{"formula": "vanadium nitride (VN)", "sg": "P-6m2", "case": "Cl interstitial defect, most stable site, Cl takes a site of N and pushes that atom out, Cl next to 6 V and 9 N, host N displaced off the lattice sites", "xc": "r²SCAN", "shortest Cl-V distance [Å]": 2.20, "shortest Cl-N distance [Å]": 2.68, "distance of Cl from the nearest ideal N site (a vacated one) [Å]": 0.03}